Calculated properties

Formula  Symmetry  Functional  D(E) averaged from about 0.2 eV below to about 0.2 eV above EF [states/eV per atom]
In2GaP3  Immm  r2SCAN+D4  0.514